TlPaVO₅ (space group C2/c, #15) by DFT (r2SCAN) → average spin moment per V atom including induced moments 1 μB
TiVO3 (space group R-3) by DFT (r2SCAN) → average spin moment per V atom including induced moments 2.54 μB
NiIr2 (space group P-3m1) by DFT (r2SCAN) → average spin moment per Ni atom including induced moments 0.69 μB
KLiRhF₆ (space group P312, #149) by DFT (r2SCAN) → average spin moment per Rh atom including induced moments 1 μB
CeCo₂Br₈ (space group C2/c, #15) by r²SCAN+U+rVV10 → average spin moment per Co atom including induced moments 3 μB
La₂GeRuO₈ (space group C2, #5) by DFT (r2SCAN) → average spin moment per Ru atom including induced moments 2 μB
BaNiIrO₆ (space group P312, #149) by r²SCAN+U → average spin moment per Ir atom including induced moments 3 μB
Li₄FeTeO₆ (space group C2, #5) by r²SCAN+U → average spin moment per Fe atom including induced moments 4 μB
DyNi₄Au (space group F4̄3m, #216) by DFT (r2SCAN) → average spin moment per Ni atom including induced moments 0.34 μB
Mn2As2O7 (space group C2/m) by r²SCAN+U → average spin moment per Mn atom including induced moments 5 μB
MnMoF₆ (space group R3̄, #148) by r²SCAN+U → average spin moment per Mn atom including induced moments 5 μB, average spin moment per Mo atom including induced moments 2 μB
La2NiSnO6 (space group R-3) by r²SCAN+U → average spin moment per Ni atom including induced moments 2 μB
Ba₃LaIr₂O₉ (space group P6₃/mmc, #194) by DFT (r2SCAN) → average spin moment per Ir atom including induced moments 0.45 μB
Cs₃MnF₅ (space group I4/mcm, #140) by r²SCAN+U → average spin moment per Mn atom including induced moments 5 μB
SrNiF4 (space group I4/mcm) by r²SCAN+U → average spin moment per Ni atom including induced moments 2 μB
CsCr₂SnO₈ (space group C2/m, #12) by DFT (r2SCAN) → average spin moment per Cr atom including induced moments 0.50 μB